When the reaction O-H* + MoO2Br2 → O-MoOBr2(OH)* on OH/NH-covered β-Si₃N₄(0001), with 6.0 OH nm⁻² and 6.0 NH nm⁻² (at a gas pressure of 10 Pa, in a 1.50 nm² simulation cell) is calculated with transition-state theory on HSE06-D3(BJ)//r2SCAN+rVV10 (remark: r2SCAN+rVV10 missed its lab check on sticking probabilities; a lower path may exist; the slab has a lower form; with estimated vibrations), the log10 of the surface reaction rate constant relative to the adsorbed state, k in s⁻¹, T = 250 °C is 0.9.
When the reaction WF6 → WF5* + F* (opening one of the surface's Si-O bonds) on amorphous SiO₂ with 4.1 OH per 100 Å² of surface (at a gas pressure of 10 Pa, in a 1.45 nm² simulation cell) is calculated with transition-state theory on HSE06-D3(BJ)//r2SCAN+rVV10 (remark: r2SCAN+rVV10 missed its lab check on sticking probabilities; one patch of a glass that a learned potential made; the slab has a lower form; with estimated vibrations), the log10 of the surface reaction rate constant relative to the adsorbed state, k in s⁻¹, T = 250 °C is 1.1.